revPBE gives HfZr5Ti4Si6 [Amm2] (+3% biaxial strain in the (001) plane) a N(E) within ~0.4 eV of EF of 0.658 states/eV per atom.